When the (110) surface of zinc-blende InP [F-43m] (12.6 Å film) is calculated with optB86b-vdW (remark: doubtful: it includes the strain energy of another functional's geometry), the surface energy is 0.76 J/m². In experiments on the (110) surface of InP (F-43m), the surface energy is 0.86 J/m² ((110) face, fracture surface energy).

We ran MACE-MPA-0 (machine-learned potential) on the delafossite copper indium oxide(11-20) surface (10.1 Å slab) and found that its surface energy is 0.82 J/m².

We ran PBEsol on the (010) surface of W2MoGe3Si3 [Cm] (4.6 Å film) (remark: doubtful: it includes the strain energy of another functional's geometry) and found that its surface energy is 2.11 J/m².

When the (100) surface of Hf3Ge2 [P4/mbm] (14.2 Å film) is calculated with r2SCAN (remark: doubtful: it includes the strain energy of another functional's geometry), the surface energy is 2.30 J/m².

We ran RPBE on the reidite-type hafnium orthosilicate(001) surface (10.5 Å slab) (remark: doubtful: it includes the strain energy of another functional's geometry) and found that its surface energy is 0.78 J/m².

We ran PBEsol on the rhombohedral Al2PSb(11-20) surface [R3m] (4.1 Å slab) (remark: doubtful: it includes the strain energy of another functional's geometry) and found that its surface energy is 0.56 J/m².

When the elemental silver(110) surface (11.7 Å slab) is calculated with SCC-DFTB (tight binding), the surface energy is 1.23 J/m². Measurements on Ag (Fm-3m) find a mean surface energy of 1.14 J/m² (crystal-vapor).

We ran PBEsol on the orthorhombic SnSiO4(010) surface [Cmmm] (9.8 Å slab) (remark: doubtful: it includes the strain energy of another functional's geometry) and found that its surface energy is 1.30 J/m².

We ran PBE on the (100) surface of LaIrGe3 [I4mm] (8.9 Å film) and found that its surface energy is 0.95 J/m².

We ran PBEsol on the rhombohedral PbSnSSe(11-20) surface [R3m] (8.5 Å slab) and found that its surface energy is 0.34 J/m².

We ran PBEsol+D3 on the (111) surface of AuGa2 [Fm-3m] (3.5 Å film) (remark: doubtful: it includes the strain energy of another functional's geometry) and found that its surface energy is 0.96 J/m².

We ran PET-OMAD-S (machine-learned potential) on the orthorhombic Sn3Si2CGe4(100) surface [Imm2] (6.0 Å slab) and found that its surface energy is 0.88 J/m².